First-principles data

Compound	Space group	Case	Theory	Remark	Result
amorphous mixed oxide of indium, gallium and zinc in the atomic proportions 3:1:1	-	O atom (bonded to 3 In and 1 Zn at 2.01 to 2.21 Å), defect-free, quenched sample 5	r2SCAN with semicore states	such values missed their lab check; a learned potential made the glass	C_Q(¹⁷O) -1.65 MHz
H3PO4 attack on a Si(OSiH3)(OH)2-OSiH3 cluster representing SiO2 with Si–O bond rupture in aqueous medium	-	6 further explicit waters, etchant at 1 mol/L, associative path	PBE0-D3(BJ)/SMD//B3LYP-D4	this method missed its lab check	G(product complex) − G(separated reactants) at 25 °C 30.5 kJ/mol
cubic OsSi	No. 221	free-standing [110] NW (diameter 0.79 nm), 16 atoms per repeat, as Os8Si8	RPBE on rescaled r2SCAN geometries	-	largest local magnetic moment on any atom 0.57 μB; minimum atomic magnetic moment m_min (negative when opposite to the largest moment) -0.03 μB; signed sum of atomic magnetic moments in the 16-atom cell 2.84 μB
bare WC(0001), ending in W	-	ordered monolayer of the carboxylic acid C11H5F17O2 (R-COOH → RCOO* + ½ H2, R = 1H,1H,2H,2H-perfluorodecyl), 2.73 molecules per nm², 1 per cell	BEEF-vdW on rev-vdW-DF2 geometries	not checked against measurements; a carboxylate has bent over, and binds through its carbon too	ΔE_rxn per molecule (vs uncoated surface + gas, negative if favourable) -1.91 eV
dried amorphous SiO2, with strained, exposed Si and 1.4 free OH per nm²	-	O atom (bonded to S) of intact adsorbed MeSO3H, coverage 0.69 per nm²	r2SCAN ΔSCF on r2SCAN+rVV10 geometries	not checked against measurements; one small patch, and a learned potential made the glass; the surface is metastable, as it has a lower form; at best metastable, as a reacted form is lower	core-level O 1s binding-energy shift (relative to O bonded to S in gaseous MeSO3H, 1.43 Å from its heavy neighbour) 0.51 eV; initial-state part of the O 1s shift (relative to O bonded to S in gaseous MeSO3H, 1.43 Å from its heavy neighbour) 1.29 eV; final-state (screening) part of the O 1s shift (relative to O bonded to S in gaseous MeSO3H, 1.43 Å from its heavy neighbour) -0.78 eV
Pt(MeCp)Me3 adsorbed on GaN(0001), with OH on three in four of the top Ga atoms and H2O on the rest	-	coverage 0.95 per nm², intact	r2SCAN+rVV10	the slab has an unscreened polarization field; the surface is metastable, as it has a lower form	surface deformation energy 0.04 eV; deformation energy of the adsorbate 0.01 eV; interaction energy between the deformed adsorbate and the deformed surface -0.69 eV; nonlocal vdW term of the adsorption energy -0.45 eV
SiO2-covered 4H-SiC(1-100)	-	C atom (bonded to 4 Si at 1.86 to 2.03 Å; 2.9 Å from the defect's centre; 1.0 Å into the 4H-SiC from the interface) at interstitial H (charge -1; 1.2 Å into the amorphous SiO2 from the interface) in a stack	PBEsol ΔSCF on HSE06 geometries	atoms' shifts narrowly missed their lab check; one small model of the interface; its carriers may lie in a trap of the stack's own; atoms move off their sites; the H stays a proton, with its electrons on the stack's own atoms	C 1s binding energy shift with respect to the same atom without the defect -0.81 eV; C 1s ΔBE, initial-state part (with defect minus without, same atom) -0.73 eV; final-state relaxation contribution to the C 1s BE shift vs. the same atom with no defect -0.08 eV
amorphous La2Si2O7	-	one Ne atom, at one cell's bottleneck, in a ring of 2 La, 3 Si and 5 O atoms, centred 0.88 Å from the nearest atom of the undisturbed glass, closest contact Ne to Si 2.48 Å	transition-state theory on r2SCAN+rVV10	not checked against measurements; a learned potential made the glass; bonds of the glass change; uncertain by an order of magnitude or more; a real film may be far more permeable	log10 of that cell's dilute-gas permeability in mol/(m s Pa) at 25 °C -37.0; log10 of that cell's dilute-gas permeability in mol/(m s Pa) at 200 °C -28.5; log10 of that cell's dilute-gas permeability in mol/(m s Pa) at 400 °C -24.2; log10 of that cell's dilute-gas permeability in mol/(m s Pa) at 900 °C -19.8
bare (-111) surface of monoclinic ZrO2	-	surface Zr atom (bonded to 6 O, and to Cl of the adsorbate; 1.3 Å below the adsorbate-free surface's top heavy atom; one of 3 alike) beside reacted SiMe2Cl2 (split into C2H6ClSi (on O and Zr) and Cl (on Zr)), coverage 0.75 per nm²	PBEsol ΔSCF on r2SCAN+rVV10 geometries	its lab check passed, but had no case like this; its calibration, in a metal, may not carry over; other products may be lower; less sure for a transition metal in a compound	Zr 3d5/2 binding energy (referenced to the vacuum level of the adsorbate-free surface, calibrated to one measured line) 186.49 eV
(V_O + 2H) defect near the interface of HfO2/SiO2 with Si0.75Ge0.25(001) strained to the Si lattice	-	2.8 Å into the amorphous SiO2 from interface 1, the upper (001) face of Si0.75Ge0.25 against SiO2	r2SCAN meta-GGA	one site in one model; shallow levels aren't counted	stable charge from the valence band maximum to the conduction band minimum of Si0.75Ge0.25 0.00 e
an extra Ta atom in amorphous Ru70Ta30	-	relaxed from the largest voids, mean over sites	RPBE on r2SCAN geometries	the same calculation in r2SCAN missed its lab check; a learned potential made the glass; other atoms move most in some hops; single hops understate the barrier to diffusion	minimum migration energy for one hop 1.76 eV
hexagonal La2O3	-	Zr_La-O_i complex, in its lowest form at each charge	HSE06 hybrid DFT	the supercell may bias an open shell's anisotropy; not checked against measurements	thermodynamic transition level ε(+2/+1) relative to the valence band maximum at a hydrostatic volumetric strain of -1.5% 0.497 eV; thermodynamic transition level ε(+2/+1) relative to the valence band maximum at a hydrostatic volumetric strain of +1.5% 0.571 eV; (+2/+1) charge transition level above the VBM at -2% biaxial strain in the (001) plane 0.451 eV; (+2/+1) charge transition level above the VBM at +2% biaxial strain in the (001) plane 0.504 eV; (+2/+1) charge transition level above the VBM at -1% strain under uniaxial stress along [100], most favorable defect orientation 0.485 eV; (+2/+1) charge transition level above the VBM at +1% strain under uniaxial stress along [100], most favorable defect orientation 0.517 eV
the reaction CH3CH2OH* → CH3CH2O* + H* on Ru(0001) precovered with 1.3 dmpd per nm²	-	1.59 nm² cell, dmpd: 2,4-dimethylpentadienyl	rev-vdW-DF2	this method missed its lab check on clean surfaces' barriers; the clean surface's cell may differ in width	transition-state energy relative to that on the clean surface, both referenced to the gas phase 0.02 eV
adsorbed Ni(CH2CHCH2)2 on NiSi(111) (mixed Ni/Si termination, Ni precoverage 7.8 nm⁻²)	-	1.16 nm² cell	r2SCAN+rVV10//rev-vdW-DF2	the same calculation in rev-vdW-DF2 missed its lab check on clean surfaces; an adsorbed state may be short-lived; it binds differently on the clean surface	adsorption energy difference from the bare surface (positive if weaker) -0.99 eV
the reaction Ni(CH2CHCH2)2(g) + 3 Al(CH3)3(g) + 5/2 H2(g) → NiAl(s) + 2 Al(CH2CHCH2)(CH3)2(g) + 5 CH4(g)	-	-	optB88-vdW//rev-vdW-DF2	this method missed its lab check, putting depositions too far uphill	electronic contribution to the reaction energy -5.26 eV; reaction free energy at 200 °C with each gas at 1 bar -4.63 eV; reaction free energy at 300 °C with each gas at 1 bar -4.60 eV; reaction free energy at 400 °C with each gas at 1 bar -4.55 eV
Zn impurity at the fcc Cu Σ9[1-10](111)/(-1-15) asymmetric tilt grain boundary	-	substituting for Cu 1.4 Å from the boundary plane, one solute atom per 1.00 nm²	r2SCAN meta-GGA	this method missed its lab check	E_seg relative to a substitutional site in bulk Cu (negative if bound) -0.06 eV
initially clean asymmetric-dimer Ge(100)-p(2×2) with Cl added to a coverage of 9.4 × 10¹⁴ atoms/cm²	-	recoil ejection of GeCl3 from the surface, kick along the outward normal to the group GeCl3 as a whole, which has 1 Ge-Ge bond to the surface and whose Ge lies 1.39 Å below the highest atom, 1.28 nm² cell at 0 K	HSE06 on r2SCAN geometries	the same calculation in r2SCAN missed its lab check on differences between elements' cohesive energies	unrelaxed binding energy of GeCl3 (cost of removal as a neutral unit, all atoms fixed) 1.99 eV
gas-phase formation of WClF4 and HCl from WCl2F3 and HF by protonolysis	-	-	transition-state theory with Eckart tunneling on CCSD(T)//ωB97X-D3(BJ)	the same calculation in ωB97M-V missed its lab check on rates; overstated, as the saddle lies below the reactants; strong spin-orbit coupling is left out; its basis overbinds saddles with such heavy atoms, so the barrier is probably too low	log10 of the high-pressure-limit rate constant (cm³ molecule⁻¹ s⁻¹) at 100 °C -12.2; log10 of the high-pressure-limit rate constant (cm³ molecule⁻¹ s⁻¹) at 200 °C -12.5; log10 of the high-pressure-limit rate constant (cm³ molecule⁻¹ s⁻¹) at 300 °C -12.7; log10 of the high-pressure-limit rate constant (cm³ molecule⁻¹ s⁻¹) at 400 °C -12.8
pristine W(110)	-	surface W atom (bonded to 10 W, and to S of the adsorbate; level with the adsorbate-free surface's top heavy atom; one of 3 alike) beside reacted SOCl2 (split into S (on W), O (on W) and 2 × Cl (on W)), coverage 0.88 per nm²	r2SCAN+rVV10	other products may be lower	shortest W–W bond 2.68 Å; d_max(W–W) 3.32 Å; interatomic distance of the W-S bond (substrate to adsorbate) 2.41 Å
fluorinated monoclinic HfO2(-111), with 18.3 F per nm²	-	surface Hf atom (bonded to 5 F and 3 O; 2.1 Å below the adsorbate-free surface's top heavy atom; one of 2 alike) beside intact adsorbed TiCl4, coverage 0.76 per nm²	PBEsol ΔSCF on r2SCAN+rVV10 geometries	its lab check passed, but had no case like this; the surface is metastable, as it has a lower form; partly dissociated, with a bond stretched by over 18%; its calibration, in a metal, may not carry over; a bond of the surface opens; less sure for a transition metal in a compound	Hf 4f7/2 binding energy (referenced to the vacuum level of the adsorbate-free surface, calibrated to one measured line) 23.73 eV
amorphous mixed oxide of indium, gallium and zinc in the atomic proportions 2:1:2	-	Zn atom (bonded to 4 O at 1.93 to 2.00 Å), defect-free, quenched sample 6	LAK on r2SCAN geometries	such values missed their lab check; a learned potential made the glass	⁶⁷Zn quadrupolar coupling constant C_Q 11.0 MHz
amorphous mixed oxide of indium, gallium and zinc in the atomic proportions 1:3:2	-	O atom (bonded to 1 Ga and 2 Zn; 3.04 Å from the defect) at an O vacancy with one H 3.9 Å away (charge -1; as H on metal; the missing O was bonded to 2 Ga and 1 Zn; the metals nearest to the vacant site are Zn at 1.2 Å, Ga at 1.8 Å, Ga at 2.2 Å, Zn at 3.1 Å and Zn at 3.6 Å)	LAK on r2SCAN geometries	such values missed their lab check; a learned potential made the glass; metals trap two of the electrons, and in HSE06 such forms are almost never as stable as charge +1; includes a lasting rearrangement of the glass	C_Q(¹⁷O) 3.93 MHz
fluorinated TiO2(anatase)(001), 4.7 terminal F per nm², with 4.7 O per nm² replaced by 2 F each	-	reaction O(surface) + F2(g) → 2 F(surface) + 1/2 O2(g), 1.28 nm² cell	RPBE//r2SCAN+rVV10	not checked against measurements; a rebuilt layer, which a real surface needn't reach	mean differential reaction energy over the range from zero to this coverage -3.91 eV
wurtzite AlN	-	B_Al-Ge_Al complex, charge 0, spin 1/2, about C1 symmetry, nucleus: N with 1 B at 1.58 Å, 2 Al at 1.93 to 1.95 Å and 1 Ge at 2.08 Å, 2.08 Å from the atom with the most spin	HSE06 hybrid DFT	this charge is never the stable one	¹⁴N isotropic hyperfine coupling constant 97.3 MHz; axial part b of the ¹⁴N hyperfine interaction (A∥ = a_iso + 2b) 10.5 MHz; ¹⁴N nuclear quadrupole coupling constant -1.15 MHz; EFG asymmetry (Vxx − Vyy)/Vzz 0.72; net spin within the atom's Voronoi cell 0.212 electrons; spin-up minus spin-down s occupation in the atom's PAW sphere 0.033 electrons
hexagonal Al3Ir	No. 194	Na3As-type structure, in shear on (11-20) along [1-100], other stresses relaxed	r2SCAN meta-GGA	this method missed its lab check	theoretical strength in shear τth (first local maximum of the Cauchy stress) 8.68 GPa; ideal-strength-to-shear-modulus ratio 0.226
polar orthorhombic (Pca21) HfO2 with Sc on 6.25% of the cation sites and compensating vacancies on 1.56% of the O sites	-	clamped to the polar phase's (111) plane at +3% biaxial strain, in its own lowest orientation, one quasi-random Hf30Sc2O63 cell	r2SCAN+rVV10	not checked against measurements	smallest pseudocubic lattice constant 5.080 Å; middle pseudocubic lattice parameter 5.105 Å; longest edge of the pseudocubic cell 5.293 Å
monoclinic Al7BN8	No. 8	Ru_i, an ordered alloy	r2SCAN meta-GGA	-	QTAIM charge of the Ru atom with the defect in the +4 charge state 1.18 e; QTAIM charge of the Ru atom with the defect in the +3 charge state 0.83 e; QTAIM charge of the Ru atom with the defect in the +2 charge state 0.49 e; QTAIM charge of the Ru atom with the defect in the 0 charge state -0.20 e; QTAIM charge of the Ru atom with the defect in the -1 charge state -0.53 e; QTAIM charge of the Ru atom with the defect in the -2 charge state -0.96 e
near-interface Si vacancy in Al2O3/Si(001)	-	8.6 Å into the Si from interface 2, the lower (001) face of Si against Al2O3, at a site bonded to 4 Si	HSE06 hybrid DFT	one site in one model; one charge is only metastable; a nearby site is lower; a lower state of another sort isn't counted; not converged with the cell's size; this method missed its lab check	Fermi energy relative to the Si VBM at which charge states -2 and -3 are equally stable 1.35 eV; EC − Et (-2/-3, Si) -0.22 eV; -2/-3 trap level above the valence band edge of amorphous Al2O3 4.75 eV; conduction band minimum of amorphous Al2O3 minus the (-2/-3) charge transition level 0.69 eV
Si3H8* → SiH3SiH2* + SiH3* step on Si-terminated tetragonal-phase MoSi2(112) at an I pre-coverage of 5.6 nm⁻²	-	1.24 nm² cell	harmonic transition-state theory on r2SCAN+rVV10//rev-vdW-DF2	the same calculation in rev-vdW-DF2 missed its lab check on clean surfaces' barriers; the barrier may be far too high, as the path may not begin at the reactant's lowest pose; the surface itself rearranges; the layer rearranges into a higher form than its reference, and a lower one may exist; the search may have missed a lower arrangement of the layer; only an estimate, as no saddle converged	log10 of the reactive sticking probability at 300 °C, assuming no blocking by the layer -26.3
clean Si(001)-2×1	-	band of the symmetric Si-Cl stretch of Cl bonded to Si (mixed with the Si-Si stretch of Si bonded to three Cl and Si; the higher in wavenumber of 2 such; one mode per cell) at the reacting site after the step SiHCl3(g) → SiCl3* + H* (at the two atoms of one dimer (bare Si and bare Si)), 2.4 nm² cell	rev-vdW-DF2	not checked against measurements; the product may have lower forms	out-of-plane IR intensity per cell 6.2 km/mol
4H-CSi	No. 186	Ga_Si-O_C complex, 4H polytype, charge 0, spin 1/2, on the hexagonal site of Si and the quasi-cubic site of C, about C1 symmetry, nucleus: O with 2 Si at 1.76 Å and 1 Ga at 2.15 Å, part of the defect, 2.45 Å from the atom with the most spin	PBEsol on HSE06 geometries	the sign means little, as η is near 1	¹⁷O NQCC -3.52 MHz
polar orthorhombic (Pca21) Hf0.5Zr0.5O2 with Al on 6.25% of the cation sites and Ta on 6.25% of the cation sites	-	(001) film at 0% biaxial strain, one quasi-random Hf14Zr14Al2Ta2O64 cell, single domain, axis 1 the long one and 3 along the polarization as counted from fluorite	GGA-PBEsol	not checked against measurements	clamped-film piezoelectric coefficient d33,f along the film normal -4.17 pm/V